DFT results

FrLuSe2 (space group R-3m) / hybrid DFT (HSE06) / computed band-gap energy 2.7 eV
RhNbO4, (001) surface slab, approximately 13 Å thick, indexed in the ordered unit cell, with S on the outermost O sites / HISS+SOC / computed band-gap energy 1.5 eV